Computed values

MoV3C4 (Pmm2); DFT-PBEsol; bulk modulus 227 GPa
Sn$_2$Ge$_2$S$_3$Se (Cm, No. 8); DFT-PBEsol; formation energy per atom -0.35 eV per atom